Computed values

## cubic BP(100) on orthorhombic AlO2H(100)
r2SCAN+rVV10 results
minimum distance across the interface d_min: 1.42 angstrom
dipole potential step across the interface: 2.35 eV